First-principles data

Q: What does r2SCAN+rVV10 give for FeTaSe3 [Cmc21]?
A: The volume is 22 Å³ per atom.

Q: What does r2SCAN give for rhombohedral CeNORb [R3m]?
A: The volume is 19 Å³ per atom.

Task: estimate the r2SCAN result for orthorhombic NiPa2Si3 [Pmm2].
Answer: volume 18 Å³ per atom

Q: What does r2SCAN give for orthorhombic Au6Cu5Pd [Cmmm]?
A: The volume is 15 Å³ per atom.

Q: What does r2SCAN give for monoclinic BaNiSn [P21/c]?
A: The volume is 28 Å³ per atom.

Task: estimate the r2SCAN result for hexagonal Ba7BrClF12 [P-6].
Answer: volume 20 Å³ per atom

Task: estimate the r2SCAN result for monoclinic Au4Ba3Mg2 [C2/m].
Answer: volume 29 Å³ per atom

Q: What does r2SCAN+U give for Li2Co(CO3)2 [P21/c]?
A: The volume is 13 Å³ per atom.

Task: estimate the r2SCAN+rVV10 result for RbPuI4 [C2/m].
Answer: volume 47 Å³ per atom

Q: What does r2SCAN+rVV10 give for KNaAgSb [P21/m]?
A: The volume is 29 Å³ per atom.

Q: What does r2SCAN give for monoclinic ErO7P2Rb [P21/c]?
A: The volume is 16 Å³ per atom.

Task: estimate the r2SCAN+U+rVV10 result for TlCrGeCl6 [P312].
Answer: volume 28 Å³ per atom

Task: estimate the r2SCAN result for Ag2Zn5Ga5 [C2/m].
Answer: volume 17 Å³ per atom

Q: What does r2SCAN+U+rVV10 give for trigonal Br6MgMn [P-31m]?
A: The volume is 29 Å³ per atom.

Q: What does r2SCAN+rVV10 give for K2IrBr6 [C2/m]?
A: The volume is 29 Å³ per atom.

Q: What does r2SCAN give for monoclinic GeIrLa2 [P21/m]?
A: The volume is 26 Å³ per atom.